Calculated properties

With r2SCAN+rVV10, we obtain for CuZn3InS5 (P1) a calculated Kane energy E_P of the lowest direct interband transition of 1.36 eV.

Calculations on ZnBeO2(102) (I-42d) with r²SCAN yield a valence band maximum below the vacuum level of 6.6 eV.